DFT results

At the HSE level, Y3Ru2In (space group P4/mmm, #123) (-2% (110) biaxial strain) shows a volume of 21.3 Å³ per atom.
At the DFT-LDA level, Rb2NaTeH (space group P4/mmm) shows an average electron effective mass of 0.38 m_0.
According to HSEsol, InAlPSb (space group P222_1, #17) has a calculated direct band gap of 0.931 eV, a hole eff. mass (directional harmonic avg.) of 0.185 m_0, a Hill-averaged shear modulus GH of 33.80 GPa, a polycrystalline Young's modulus (Hill) of 86.63 GPa, a polycrystalline Poisson's ratio ν (Hill average) of 0.281 and an empirical Vickers hardness estimate of 5.104 GPa.
At the GGA-PBEsol level, Sn5GeSi3C (space group Cm, #8) shows a lowest optical phonon frequency at Γ (imaginary shown as negative) of 49.60 1/cm.
According to PET-OMat-S (machine-learned potential), Al2SbAs (space group P4/mmm, #123) (uniaxially strained by +2.4% along [110]) has a lowest optical phonon frequency at Γ (imaginary shown as negative) of -100.2 1/cm.
At the MVS level, ScBi2SbS6 (space group P1, #1) (uniaxially strained by -1.2% along [001]) shows a calculated energy gap of 2.19 eV.
At the B1WC level, SrLu2Se4 (space group Fd-3m, #227) shows a calculated direct band gap of 3.313 eV.
According to GGA-PBEsol, CaNiAg4 (space group P-6m2) has an ab-plane ρ × λ of 15.21 10⁻¹⁶ Ω m², a ρλ figure of merit for c-axis transport of 12.41 10⁻¹⁶ Ω m², a polycrystalline Poisson's ratio ν (Hill average) of 0.329, an isotropic aggregate VP of 4.249 km/s, a vt (polycrystal) of 2.144 km/s and a ΘD (elastic) of 269.5 K.